{"compound": "Pm-3m LaSn3(100) on P-43m Cu3TaS4(100)", "method": "r²SCAN+rVV10", "shortest nearest-neighbor distance across the interface [Å]": 2.73, "interfacial dipole energy [eV]": 0.15}
{"compound": "α-SnWO4 (010) with a tetragonal Si3Ge (112) [diamond structure (110)] overlayer", "method": "r²SCAN+rVV10", "ideal work of separation [J/m^2]": 0.70, "shortest nearest-neighbor distance across the interface [Å]": 2.69, "interfacial dipole energy [eV]": 0.47}
{"compound": "HfC–GaN (0001) interface", "method": "r2SCAN", "specific interfacial energy [J/m^2]": -1.32}
{"compound": "amorphous Sc0.8Y0.2O1.5/Si", "method": "dielectric-dependent PBE0", "remark": "a learned potential made the glass; this method failed its lab check", "calculated energy gap of the insulator [eV]": 5.954}
{"compound": "hexagonal BN (0001) with a bcc K (111) overlayer", "method": "r²SCAN+rVV10", "remark": "this method failed a lab check: work of separation", "ideal work of separation [J/m^2]": 0.14}
{"compound": "PtSeS on PtSe2", "method": "r²SCAN+rVV10 with HSE06 band edges", "remark": "this method failed a lab check: barrier for holes", "ΔE_v (PtSe2 relative to PtSeS) [eV]": 0.736}
{"compound": "orthorhombic SrCO3 (101) with a tetragonal MoSi2 (001) overlayer", "method": "r²SCAN+rVV10", "shortest nearest-neighbor distance across the interface [Å]": 1.81, "interfacial dipole energy [eV]": 1.55}
{"compound": "interfacial gallium impurity on germanium lattice sites, TiGe2(010) on Ge(001)", "system": "1.24 x 10^14 cm^-2", "method": "r2SCAN", "remark": "the contact is strongly strained; an idealized interface; this method failed its lab check", "energy with respect to the main interfacial site when replacing Ge in the germanium interior [eV]": 0.39, "relative energy (Ge site in the 7th atomic layer of Ge vs. main interface site) [eV]": 0.36, "ΔE (substituting for Ge in Ge atomic layer 3, relative to the main interface site) [eV]": 0.18, "relative energy (Ge site in the 2nd Ge atomic layer vs. main interface site) [eV]": 0.00, "site energy w.r.t. the main interface site (substitutional, 1st Ge atomic layer) [eV]": 0.07, "energy at the Ge site in the second atomic layer of TiGe2 relative to the main interface site [eV]": 0.03}
{"compound": "Ru2Si on AlP(110)", "method": "r2SCAN", "specific interfacial energy [J/m^2]": 0.42}
{"compound": "rhombohedral Al2O3 (01-12) with a monoclinic HfSe3 (001) overlayer", "method": "r²SCAN+rVV10", "ideal work of separation [J/m^2]": 0.43, "shortest nearest-neighbor distance across the interface [Å]": 3.03, "interfacial dipole energy [eV]": -0.41}
{"compound": "γ-AgI (111)B with a monoclinic VS4 (11-1) overlayer", "method": "r²SCAN+rVV10", "ideal work of separation [J/m^2]": 0.21, "shortest nearest-neighbor distance across the interface [Å]": 2.51, "interfacial dipole energy [eV]": -1.14}
{"compound": "cubic MgS (100) with a monoclinic SrBi2O4 (100) overlayer", "method": "r²SCAN+rVV10", "ideal work of separation [J/m^2]": 0.33, "shortest nearest-neighbor distance across the interface [Å]": 2.11, "interfacial dipole energy [eV]": -1.21}